Simulation summary

gaseous titanium tetraiodide (TiI4), I atom (bonded to Ti; one of 4 alike), isolated molecule / r2SCAN+rVV10 / bond length I-Ti: 2.54 Å
Ru(0001) with a quarter monolayer of atomic oxygen adsorbed at hcp hollows in a (2×2) arrangement, I atom (bonded to Ti, and to 3 Ru of the surface; one of 2 alike) of intact adsorbed TiI4, coverage 0.99 × 10¹⁴ cm⁻² / r2SCAN+rVV10 (remark: partly dissociated, with a bond stretched by over 18%; at best metastable, as a reacted form is lower; a bond of the surface opens) / bond length I-Ti: 2.94 Å / shortest bond length I-Ru (to the surface): 2.76 Å / longest bond length I-Ru (to the surface): 2.93 Å / height above the adsorbate-free surface's top heavy atom: 1.2 Å